First-principles data

Crystal & Case & Theory & Remark & ΔH$_r$(T = 298 K) [kJ/mol] \\
\hline
gas-phase reaction MoOF4 + Si(NH2)3 → MoF4 + Si(O)(NH2)3 & second reactant: a molecular model of a K centre, which is a threefold Si with an unpaired electron; surface modeled: silicon nitride & PW6B95-D3(BJ)//ωB97X-D3(BJ) & not checked against measurements; the pair has a much lower bound form, so the molecule may stay on the site instead & 46.4 \\